First-principles data

an O vacancy with added NH near the interface of amorphous SiO2 on amorphous InGaZnO4 (model 2), 2.3 Å into the amorphous InGaZnO4 from interface 1; hybrid DFT (HSE06) (remark: one site in one model; a metastable level; the passivant doesn't stay bonded at the defect; the defect moves or rebonds away from this site; includes a wider rearrangement of the stack; an unsure charge correction; this method missed its lab check); ε(+4/+3) − E_VBM, a-InGaZnO4: 1.27 eV
wurtzite GaN (P63mc), F on N's site next to F on N's site, charge +1, spin 1/2, about C1 symmetry, nucleus: Ga with 1 F at 1.88 Å, 2 N at 1.92 to 1.93 Å and 1 Ga at 2.51 Å, 3.19 Å from the atom with the most spin; PBEsol on HSE06 geometries (remark: this charge is never the stable one; the isotropic part lacks core polarization); isotropic hf interaction constant a of ⁶⁹Ga: 1005 MHz; Ga-69 dipolar hyperfine constant A_dip (A∥ = A_iso + 2A_dip): 40.5 MHz